First-principles data

cotunnite (PbCl<sub>2</sub>); r2SCAN+rVV10; mean on site force constant (Pb) 55 N/m; mean on site force constant (Cl) 49 N/m
MoSi2-type Zr<sub>2</sub>Pd; r2SCAN; mean on site force constant (Zr) 144 N/m; mean on site force constant (Pd) 49 N/m
Sr<sub>4</sub>PdO<sub>6</sub> in R-3c; r2SCAN; mean on site force constant (Sr) 129 N/m; mean on site force constant (Pd) 529 N/m; mean on site force constant (O) 143 N/m
CrGa<sub>4</sub> in Im-3m; r2SCAN; mean on site force constant (Cr) 326 N/m; mean on site force constant (Ga) 119 N/m
shimazakiite-4O (Ca<sub>2</sub>B<sub>2</sub>O<sub>5</sub>); r2SCAN; mean on site force constant (Ca) 141 N/m; mean on site force constant (B) 632 N/m; mean on site force constant (O) 341 N/m
Mg<sub>2</sub>VN<sub>3</sub> in Cmc2<sub>1</sub>; r2SCAN; mean on site force constant (Mg) 160 N/m; mean on site force constant (V) 587 N/m; mean on site force constant (N) 276 N/m
LiUNbO6 in P21/c; r2SCAN; mean on site force constant (Li) 48 N/m; mean on site force constant (U) 678 N/m; mean on site force constant (Nb) 535 N/m; mean on site force constant (O) 212 N/m
BaRu<sub>4</sub>Sb<sub>12</sub> in Im-3; r2SCAN; mean on site force constant (Ba) 62 N/m; mean on site force constant (Ru) 197 N/m; mean on site force constant (Sb) 133 N/m
ZrNiP<sub>2</sub> in P4/nmm; r2SCAN; mean on site force constant (Zr) 165 N/m; mean on site force constant (Ni) 150 N/m; mean on site force constant (P) 156 N/m
antifluorite Mg2Sn in Fm-3m; r2SCAN; mean on site force constant (Mg) 58 N/m; mean on site force constant (Sn) 100 N/m
AgNiRuF<sub>6</sub> in P-31c; r2SCAN+U; mean on site force constant (Ag) 57 N/m; mean on site force constant (Ni) 219 N/m; mean on site force constant (Ru) 529 N/m; mean on site force constant (F) 119 N/m
BaGd<sub>2</sub>Se<sub>4</sub> in Pnma; r2SCAN+rVV10; mean on site force constant (Ba) 67 N/m; mean on site force constant (Gd) 118 N/m; mean on site force constant (Se) 88 N/m
AgCuK4As2 in C2/m; r2SCAN+rVV10; mean on site force constant (K) 29 N/m; mean on site force constant (Cu) 82 N/m; mean on site force constant (Ag) 75 N/m; mean on site force constant (As) 98 N/m
Ag<sub>2</sub>SnTeSe<sub>2</sub> in Cmc2<sub>1</sub>; r2SCAN+rVV10; mean on site force constant (Ag) 49 N/m; mean on site force constant (Sn) 163 N/m; mean on site force constant (Te) 101 N/m; mean on site force constant (Se) 114 N/m
MoUO5 in Pcca; r2SCAN+U; mean on site force constant (U) 408 N/m; mean on site force constant (Mo) 639 N/m; mean on site force constant (O) 198 N/m
Pb<sub>2</sub>HgCrO<sub>6</sub> in P-1; r2SCAN+rVV10; mean on site force constant (Pb) 116 N/m; mean on site force constant (Hg) 239 N/m; mean on site force constant (Cr) 966 N/m; mean on site force constant (O) 217 N/m
Cr<sub>2</sub>ReO<sub>6</sub> in P4<sub>2</sub>/mnm; r2SCAN+U; mean on site force constant (Cr) 354 N/m; mean on site force constant (Re) 641 N/m; mean on site force constant (O) 260 N/m
Mg<sub>2</sub>ZnMoN<sub>4</sub> in I-42m; r2SCAN; mean on site force constant (Mg) 175 N/m; mean on site force constant (Zn) 121 N/m; mean on site force constant (Mo) 710 N/m; mean on site force constant (N) 269 N/m
CaRu<sub>2</sub>Ge<sub>2</sub> in I4/mmm; r2SCAN; mean on site force constant (Ca) 54 N/m; mean on site force constant (Ru) 228 N/m; mean on site force constant (Ge) 199 N/m
Cd<sub>2</sub>UO<sub>5</sub> in C2/c; r2SCAN; mean on site force constant (Cd) 130 N/m; mean on site force constant (U) 613 N/m; mean on site force constant (O) 159 N/m
He in Fm-3m; r2SCAN+rVV10; mean on site force constant (He) 0.0 N/m
RbHf2Br9 in P2/c; r2SCAN+rVV10; mean on site force constant (Rb) 11 N/m; mean on site force constant (Hf) 222 N/m; mean on site force constant (Br) 78 N/m
Er<sub>3</sub>Al<sub>2</sub> in P4<sub>2</sub>/mnm; r2SCAN; mean on site force constant (Er) 80 N/m; mean on site force constant (Al) 85 N/m
BaLaZrN<sub>3</sub> in P2<sub>1</sub>/m; r2SCAN; mean on site force constant (Ba) 91 N/m; mean on site force constant (La) 159 N/m; mean on site force constant (Zr) 313 N/m; mean on site force constant (N) 133 N/m
Ba2U2O7 in Imma; r2SCAN+U; mean on site force constant (Ba) 88 N/m; mean on site force constant (U) 474 N/m; mean on site force constant (O) 135 N/m
SrSe<sub>2</sub>O<sub>5</sub> in P-1; r2SCAN; mean on site force constant (Sr) 105 N/m; mean on site force constant (Se) 539 N/m; mean on site force constant (O) 224 N/m
vaterite-type GdBO<sub>3</sub> in C2/c; r2SCAN; mean on site force constant (Gd) 227 N/m; mean on site force constant (B) 470 N/m; mean on site force constant (O) 300 N/m
rock-salt InP; r2SCAN; mean on site force constant (In) 72 N/m; mean on site force constant (P) 72 N/m
CaAlH<sub>5</sub> in P2<sub>1</sub>/c; r2SCAN; mean on site force constant (Ca) 89 N/m; mean on site force constant (Al) 245 N/m; mean on site force constant (H) 76 N/m
Sr5SnTe6 in C2/m; r2SCAN+rVV10; mean on site force constant (Sr) 64 N/m; mean on site force constant (Sn) 37 N/m; mean on site force constant (Te) 64 N/m
ordered Hf<sub>0.5</sub>Ti<sub>0.5</sub>O<sub>2</sub> in P2/c; r2SCAN; mean on site force constant (Hf) 304 N/m; mean on site force constant (Ti) 391 N/m; mean on site force constant (O) 233 N/m
KNaZnP2O7 in P21/c; r2SCAN; mean on site force constant (K) 25 N/m; mean on site force constant (Na) 67 N/m; mean on site force constant (Zn) 201 N/m; mean on site force constant (P) 1026 N/m; mean on site force constant (O) 357 N/m